MACE-MPA-0 (machine-learned potential) gives Mn3IrRhSe8 (Cm) (remark: not the ground state) a transverse speed of sound in a polycrystal of 1.536 km/s and an elastic Debye temperature of 182.0 K.

GGA-PBEsol predicts that K substituting for Sr (site 3 of 3) in Sr3CaFe4O12 (Amm2) (1 in 6) (remark: doubtful) has a net spin moment of the cell of 25.63 μB.

N12 gives an indium-on-germanium substitution in CoTl2GeO6 (R3) (1-in-4 replacement) a density of states within about 0.4 eV of the Fermi level of 0.390 states/eV per atom, a spin polarisation near the Fermi level of -40.75 %, a net spin moment of the cell of 11.48 μB and a largest spin moment on one atom of 2.538 μB.

LDA predicts that an antimony-on-tellurium substitution in SnTe2 (C2/m) (1-in-16 replacement) has a density of states within about 0.4 eV of the Fermi level of 0.525 states/eV per atom.

HSE06 predicts that the (010) facet of ordered In0.5Al0.5Se (Cc) (t_film = 8.7 Å) has a calculated smallest direct gap of 2.696 eV.

r²SCAN+rVV10 gives a neutral germanium antisite on the selenium site (site 2 of 4) in Sc2GeSe4 (R3m) (relative to the pure elements, supercell of 28 atoms) a formation energy of 4.49 eV.

r²SCAN predicts that a fluorine-on-oxygen substitution (site 4 of 4) in YLuTa2O8 (C2) (12.5% F substitution) has a lattice constant a of 6.833 Å, a lattice constant b of 10.90 Å, a lattice constant c of 5.104 Å, a mean distance from the doped site to its nearest neighbour of 2.123 Å and a change in volume per atom of 0.924 %.

HSE06 gives an antimony-on-silicon substitution (site 2 of 2) in alpha-SrSiO3 (C2/c) (1-in-6 replacement) (remark: doubtful) a calculated widest gap near the Fermi level of 2.120 eV.

GGA-PBEsol predicts that the (100) facet of ZrPd2Cu (Pmmn) (t_film = 9.1 Å) has a surface energy of 1.79 J/m2.

r²SCAN predicts that CaIn2 (P63/mmc) has a density of states within about 0.2 eV of the Fermi level of 0.124 states/eV per atom.

GGA-PBEsol gives the (101) facet of ordered Ge0.8Si0.2 (I41/amd) (d_slab = 11.8 Å, hydrogen termination) a surface energy relative to the bulk and H2 molecules of 0.307 J/m².

rVV10 gives Sb2Te5 (C2/m) a bulk modulus of 16 GPa.